Calculated properties

a-Y₂O₃, one Ar atom, at the minimum-energy site of one simulation cell, centre 1.84 Å from the closest atom of the guest-free glass, closest contact Ar···O = 2.61 Å; rev-vdW-DF2 on r2SCAN+rVV10 geometries (remark: not checked against measurements; a learned potential made the glass; bonds of the glass change); binding energy of the dissolved species in the host (free gas as zero, negative if bound): 1.20 eV
NiSi(010) (clean surface, Pnma indexing, b = shortest axis), N atom (in C6H18N3Sn; bonded to 2 C and Sn, and to Si of the surface; N-C 1.49 Å, N-Sn 2.30 Å, N-surface Si 1.89 Å) of reacted Sn(NMe2)4 (split into C6H18N3Sn (on Ni and Si) and C2H6N (on Si)), surface coverage 0.44 nm⁻²; r2SCAN on r2SCAN+rVV10 geometries (remark: the thin slab distorts; the surface is metastable, as it has a lower form; other products may be lower); net Bader charge of the nitrogen atom in the ground state: -1.46 e; Bader charge of N with the core hole (hole charge included): -1.30 e; change in adsorbate Bader electron population from the ground state to the core-hole state (overestimates electron transfer): 0.50
amorphous In-Ga-Zn-O (In:Ga:Zn = 2:1:3), Zn atom (bonded to 4 O; to 5 O without the defect; 3.02 Å from the defect) at an O vacancy (charge +2; the missing O was bonded to 2 In and 2 Zn; nearest metals In at 2.3 Å, In at 2.6 Å, Zn at 2.7 Å, Zn at 3.0 Å and Zn at 3.1 Å); HSE06 on r2SCAN geometries (remark: such values missed their lab check; a learned potential made the glass); C_Q (e²qQ/h) of ⁶⁷Zn: -16.7 MHz
α-quartz SiO₂(101̄0) with 7.6 × 10¹⁴ vicinal silanols cm⁻², etch step (*O)3SiF + HCl(g) → (*O)2SiClF + *OH (HCl breaking the Si-O back bond), simulation box with 1.31 nm² in-plane area; r2SCAN+rVV10 (remark: this method missed its lab check on barriers); E(TS) − E(adsorbed reactants): 2.03 eV; energy of the transition state with respect to the infinitely separated reactants: 1.50 eV; energy barrier for the reverse reaction: 1.32 eV
chlorine-covered germanium (001) 2×1 surface, reaction Ge2H6(g) + Cl* → GeH3* + GeH3Cl(g) (exchange with a surface group; the two bonds swap partners) at a surface Ge atom, slab model with a 2.56 nm² lateral cell; ωB97M-V//r2SCAN+rVV10 (remark: not checked against measurements; a higher saddle may lie on the way; the saddle covers only a later part of the step; the saddle covers only part of the step); reverse barrier height with respect to the products in their adsorbed state: 2.51 eV
HfSiO₄ in I4₁/amd, fluorine–fluorine complex (F_O–F_O), q = +1, S = 1/2, approximately C2 symmetry; hybrid DFT (HSE06) (remark: this charge is never the stable one); integrated spin density summed over all F sites: 0.22 electrons; integrated spin density summed over all Hf sites: 0.01 electrons; integrated spin density summed over all O sites: 0.19 electrons; integrated spin density summed over all Si sites: 0.57 electrons
Al(C₂H₅)₂Cl adsorbed on the Al-terminated NiAl(100) surface; detailed balance with unit sticking on RPBE//rev-vdW-DF2 (remark: the same calculation in rev-vdW-DF2 missed its lab check on binding energies; some starts fell apart, so it may be short-lived); log10(k_d/s⁻¹) for desorption at 200 °C: 8.0; log10(k_d/s⁻¹) for desorption at 300 °C: 9.7; log10(k_d/s⁻¹) for desorption at 400 °C: 10.8
T-phase (P42/nmc) HfO₂ (110) film with 8 layers of metal ions and vacuum on both sides, clean slab, indexed to a 3.6 × 3.6 × 5.2 Å bulk cell; r2SCAN+rVV10 (remark: not checked against measurements; it may have no barrier to the lower form; only metastable); mean QTAIM charge of the cations in cation plane 1 from the surface with the higher vacuum level: 2.59 e; mean QTAIM charge of the cations in cation plane 2 from the surface with the higher vacuum level: 2.66 e; mean QTAIM charge of the cations in cation plane 3 from the surface with the higher vacuum level: 2.67 e; mean QTAIM charge of the cations in cation plane 4 from the surface with the higher vacuum level: 2.67 e; mean QTAIM charge of the cations in cation plane 5 from the surface with the higher vacuum level: 2.67 e; mean QTAIM charge of the cations in cation plane 6 from the surface with the higher vacuum level: 2.67 e
bare MgO(100), C atom (bonded to 2 C and F, and to Mg of the surface) of intact adsorbed hexafluorobutadiene, coverage 0.71 per nm²; r2SCAN ΔSCF on r2SCAN+rVV10 geometries (remark: its lab check passed, but had no case like this; at best metastable, as a reacted form is lower); C 1s core ionization energy (relative to the vacuum level of the surface with no adsorbate, calibrated using one experimental peak): 290.21 eV
F-covered W(110) (0.9 F atoms per nm² on the terrace), etch step *WO2F + *F → WO2F2(g) (the W is an adatom, and takes F from the terrace), periodic surface cell, 1.13 nm² in area; transition-state theory on rev-vdW-DF2//r2SCAN+rVV10 (remark: not checked against measurements; a higher saddle may lie on the way; the products lie above the transition state; the saddle may be that of another motion); log10 of the rate constant of the barrier-crossing step at 25 °C, with k in s⁻¹: 9.5; log10 of the rate constant of the barrier-crossing step at 250 °C, with k in s⁻¹: 10.8; log10 of the rate constant of the barrier-crossing step at 600 °C, with k in s⁻¹: 11.5
Mo in Im3̄m, Ni randomly substituted for Mo, 3.0 for every 100 atomic sites of the perfect crystal; LDA on PBEsol geometries; DOS at E_F: 0.65 states/(eV atom)
N on Ge's site with added H near the interface of GeO2 on Ge(001), 4.0 Å into the Ge from interface 1; hybrid DFT (HSE06) (remark: one site in one model; shallow levels aren't counted); equilibrium trap charge state with E_F at E_v of Ge: 0.00 e; stable charge q with the Fermi energy at the bottom of the Ge conduction band: -2 e